Computed values

Task: estimate the PBE0-D3(BJ)/SMD//B3LYP-D4 with 12 explicit outer waters result for [CaF(H2O)7]⁺ = [CaF(OH)(H2O)5] + H2O + H⁺ (aqueous) (remark: the same calculation in ωB97M-V/SMD missed its lab check; the method's mean absolute error on like measurements is 2.2 log units).
Answer: dissociation constant (pKa, 25 °C) 9.0